When rhombohedral KPrO2 (10-14) covered by orthorhombic MoO3 (100) is calculated with r²SCAN+rVV10 with HSE06 band edges (remark: 4f levels left out), the valence band offset (MoO3 relative to KPrO2) is -1.92 eV and the conduction band offset (MoO3 relative to KPrO2) is -3.75 eV.